{"compound": "monoclinic Ba2B3O4F5", "space_group": "P21", "method": "DFT (r2SCAN)", "net magnetic moment μ [μB/atom]": 0.00}